Simulation summary

* BaCu2Al (R-3m), (10-10) surface, 12.3 Å film: PBEsol calculated band gap 0.00 eV
* Al3PAs2(100) surface (No. 36), slab thickness = 11.9 Å: HSE06 calculated band gap 2.39 eV
* La2Ni3PtSi4 (No. 115): r2SCAN+rVV10 calculated band gap 0.00 eV
* ZrInSn(001) surface (No. 63), slab thickness = 8.3 Å: HSE06 calculated band gap 0.00 eV